First-principles data

crystal	symmetry	functional	result	expt.
alpha-SrGeO3	-	r²SCANh	electronic contribution to the dielectric constant 2.79; lowest optical phonon frequency ω_opt(Γ) 81 cm^-1; maximum phonon frequency ω_max at Γ (with NAC) 910 cm^-1	-
Bi2Ga4O9	P2_12_12, No. 18	r²SCAN	electronic contribution to the dielectric constant 4.32; lowest optical phonon frequency ω_opt(Γ) 45 cm^-1; maximum phonon frequency ω_max at Γ (with NAC) 856 cm^-1; average frequency of the IR-active modes 138 cm^-1	-
bixbyite In2O3	Ia-3, No. 206	r²SCAN	electronic contribution to the dielectric constant 4.32; lowest optical phonon frequency ω_opt(Γ) 98 cm^-1; maximum phonon frequency ω_max at Γ (with NAC) 620 cm^-1	electronic permittivity = 4.5
MgHgCd2S4	I-42m, No. 121	r²SCANh	electronic contribution to the dielectric constant 5.21; lowest optical phonon frequency ω_opt(Γ) 43 cm^-1; maximum phonon frequency ω_max at Γ (with NAC) 371 cm^-1	-